We ran RPBE on a (112̄0)-oriented Ga₂AlN₃ surface [P3m1] (6.4 Å film) and found that its electron affinity is 3.78 eV.
When In₃Ga₃As₂P₄ [Cm] is calculated with DFT (PBE) (remark: doubtful: it includes the strain energy of another functional's geometry), the mixing energy relative to InGaAs₂ and InGaP₂ in the R3m structure is 4.497 meV atom⁻¹.
We ran DFT (PBEsol) on a neutral Alᵢ center in ordered In₁.₅Al₀.₅O₃ [R3] (40-atom cell) and found that its largest host-atom relaxation distance is 1.796 Å.
We ran rev-vdW-DF2 on a two-dimensional crystal of ordered Hf₀.₅Zr₀.₅O₂ [C2/m] (2 layers) and found that its electron affinity is 3.74 eV.
When InBPSb [P3m1] is calculated with DFT (r2SCAN), the electron band mass is 0.26 m_0.
When CsKMg2F6 [Fm-3m] is calculated with PET-MAD-S 1.6 (machine-learned potential), the S-wave velocity of the polycrystalline material is 3.424 km s⁻¹ and the Debye characteristic temperature from elastic data is 470.5 K.
When ordered AlAs₀.₂₅P₀.₇₅ [P4̄3m] is calculated with DFT (PBE), the density ρ is 2.663 g/cm³, the mean nearest-neighbor separation is 2.401 Å, the lattice constant a is 5.561 Å, the mean separation ⟨d⟩ between phosphorus and its 4 closest neighbors is 2.394 Å and the mean separation ⟨d⟩ between arsenic and its 4 closest neighbors is 2.451 Å.
When vanadium at the Ti position in Ti₂CGe MAX phase [P6₃/mmc] (1 in 16) is calculated with DFT (PBE), the N(E) within ~0.4 eV of E_F is 0.449 states/eV per atom.
We ran SevenNet-l3i5 (machine-learned potential) on the (11-20) surface of Cu2GaInO4 [P-3m1] (4.7 Å film) and found that its surface energy per unit area is 0.74 J/m².
We ran DFT (r2SCAN) on VTaC₂ [P4/mmm] and found that its Debye characteristic temperature from elastic data is 713.4 K.
We ran DFT (r2SCAN) on an O_N center in VN [P6₃/mmc] (5.56% O) and found that its lattice constant a is 2.756 Å, its unit-cell parameter c is 5.176 Å, its average distance from the dopant site to its 6 nearest neighbors is 2.089 Å and its relative change in mean atomic volume is 0.190 %.
When MoNbSe₄ [P6̄m2] is calculated with GFN1-xTB (tight binding) (remark: doubtful: it relaxed to a cell whose proportions differ from the given one's by over 8%), the N(E) within ~0.4 eV of E_F is 0.555 states/eV per atom.
We ran DFT (PBE) on the (101) surface of NiIn2 [I4/mcm] (8.4 Å film) (remark: doubtful) and found that its N(E) within ~0.2 eV of E_F is 0.626 states/eV per atom.
We ran DFT (PBE) on a neutral Sᵢ center in ordered CdS₀.₄Se₀.₂Te₀.₄ [Cm] (30-atom cell, from the pure elements) (remark: doubtful: it includes the strain energy of another functional's geometry) and found that its formation energy is 1.10 eV.
When a neutral V_Zr center (site 1 of 2) in NbZr₃O₈ [Pmm2] (24-atom cell) is calculated with DFT (PBE), the mean radial displacement of the defect's first coordination shell (positive outward) is 0.274 Å and the largest host-atom relaxation distance is 1.104 Å.
When a (110)-oriented SiSe₂ surface [I4̄2d] (8.5 Å film) is calculated with PET-MAD-S 1.6 (machine-learned potential), the surface energy per unit area is 0.55 J/m².
We ran mBJ on a Ru_Os center in SrCaOsH₆ [F4̄3m] (1 in 4) and found that its calculated largest eigenvalue gap in the neighborhood of the Fermi level is 3.035 eV and its calculated gap between the highest occupied and lowest unoccupied levels is 3.035 eV.
When a (112̄0)-oriented YLuO₃ surface [P3m1] (7.2 Å film) is calculated with HSE06@PBE, the ionization potential (IP) is 5.80 eV.
We ran PET-OMAD-S (machine-learned potential) on a neutral V_Hf center in HfTi₃CN [Amm2] (24-atom cell, from the pure elements) and found that its formation energy is 4.32 eV.
Experimentally, NiAl (Pm-3m) has a formation enthalpy of -120 kJ/mol (B2). We ran PET-OMat-S (machine-learned potential) on beta-NiAl and found that its formation enthalpy is -0.66 eV per atom.
When Ba₂MgReO₆ [Fm3̄m] is calculated with WC, the maximum local spin moment is 0.217 μB.
When the (100) surface of Si3Ge2Sn [Imm2] (8.0 Å film, hydrogen-capped) is calculated with hybrid DFT (HSE06), the calculated direct band gap is 1.561 eV.
We ran DFT (PBE) on the (001) surface of rock-salt TiN [Fm-3m] (10.6 Å film) and found that its N(E) within ~0.2 eV of E_F is 0.434 states/eV per atom.
When ordered Sr₁.₅Ca₁.₅Hg₂ [Amm2] is calculated with DFT (PBEsol), the N(E) within ~0.4 eV of E_F is 0.838 states/eV per atom.